r²SCAN run on ordered Sr0.5Ca0.5O (space group P4/mmm, no. 123) finished: static εr = 24.6
r²SCAN+rVV10 run on Pt2S2ClF3 (space group P1) finished: bulk modulus B = 23 GPa
GGA-PBEsol run on B1 C1 Sc1 (space group P6_3/mmc, no. 194) finished: average volume per atom = 8.7 Å³/atom
GGA-PBEsol run on Ti4InSnC2 (space group P-6m2) finished: lowest q = 0 optical phonon frequency ν_opt (minus sign if imaginary) = 69.04 cm⁻¹, phonon resistivity ρph perpendicular to c at T = 300 K = 12.96 μΩ-cm, phonon-limited electrical resistivity ρc at 300 K = 36.98 μΩ-cm, EPC constant λ = 0.192, 300 K electron mean free path = 11.30 nm
EAM (force field) run on Co1 Ni2 Ta1 (space group Fmmm, no. 69) finished: average volume per atom = 12.0 Å³/atom
HSE run on Ba1 Cr1 O6 Sr1 Ta1 (space group F-43m, no. 216), at 6 GPa (remark: not the ground state) finished: average volume per atom = 12.2 Å³/atom
r²SCAN run on V2Rh3 (space group Immm), at 4 GPa (remark: without LO-TO splitting) finished: ω_max(Γ) = 277 cm⁻¹
GGA-PBEsol run on Cr1 Ti7 (space group Cmmm, no. 65) finished: Debye temperature (elastic) = 375.8 K